Simulation summary

| Compound | Symmetry | Case | Theory | Remark | Result | measured |
|---|---|---|---|---|---|---|
| Sn2Pt2SSe7 | P1 | neutral Se-on-Pt antisite (next to 6 Se), 36-atom cell, from the pure elements | rVV10 | - | defect formation enthalpy ΔH_f 1.69 eV | - |
| trigonal Pb₂SnS₂Te(112̄0) surface | P3̄m1, No. 164 | 8.5 Å film | LAK | - | VBM depth below vacuum 4.57 eV | - |
| TlCrBF6 | P1 | - | PBEsol | - | largest on-site spin moment 3.394 μ_B; 50th-percentile optical transition energy 8.250 eV | - |
| cubic LiZrNiIn | F4̄3m, No. 216 | neutral vacancy on the In sublattice, 32-atom cell | HSE06 | doubtful: the moment doesn't fit the electron count, so bands are partly filled on this k-mesh | computed energy gap between occupied and unoccupied states 0.000 eV; total spin moment per cell 1.25 μ_B; largest on-site spin moment 0.119 μ_B | - |
| hexagonal Y₂Pd₆Sb₃(101̄0) surface | P6̄2m, No. 189 | 13.1 Å film | HSE06 | - | N(E) within ~0.2 eV of E_F 0.336 states/eV per atom | - |
| trigonal Cd₃ZnS₃Te(112̄0) surface | P3m1, No. 156 | 6.2 Å film | HSE06 | - | surface energy σ 0.24 J/m² | - |
| monoclinic Zr₅AlPb₂ | C2/c, No. 15 | Ge substituting for Al, 1 in 4 | r²SCAN+SOC | doubtful: it includes the strain energy of another functional's geometry | substitutional energy -0.96 eV | - |
| hexagonal Mg₅Ni | P6̄2m, No. 189 | - | SCAN | - | N(E) within ~0.4 eV of E_F 0.421 states/eV per atom | - |
| monoclinic potassium tantalum oxide | C2/m, No. 12 | neutral vacancy on the K sublattice, 30-atom cell | DD-RSH-CAM | doubtful | computed widest gap in the density of states around E_F 5.062 eV | KTaO3 (Pm-3m): band gap = 3.6 eV (n-type) |
| Zn4S3Se | P63mc | - | LDA | - | computed widest gap in the density of states around E_F 1.333 eV; computed energy gap between occupied and unoccupied states 1.333 eV | - |
| monoclinic tantalum diarsenide(010) surface | C2/m, No. 12 | 8.4 Å film | HISS | doubtful | workfunction 4.80 eV | - |
| tetragonal Ba₂Zn₃GaSn₄ | P4̄m2, No. 115 | - | PBEsol | - | N(E) within ~0.4 eV of E_F 0.292 states/eV per atom | - |
| monoclinic In₅N₂P₃(010) surface | Cm, No. 8 | 5.8 Å film | optB88-vdW | - | E_vac − E_CBM 4.48 eV | - |
| monoclinic YRh₂PtB | P2/m, No. 10 | Hf substituting for Y, 1 in 6 | LDA | doubtful: it includes the strain energy of another functional's geometry | substitutional energy 0.72 eV | - |
| tetragonal molybdenum iron boride | P4/mbm, No. 127 | C substituting for B, 1 in 12 | PBEsol+DMFT | - | maximum dynamically screened moment of a d shell in the paramagnetic state 1.593 μ_B; largest unscreened (instantaneous) d-shell local moment 2.194 μ_B | - |
| monoclinic Sn₂Si₃ | Cm, No. 8 | neutral H interstitial defect, 30-atom cell | HSE06 | - | N(E) within ~0.4 eV of E_F 0.118 states/eV per atom | - |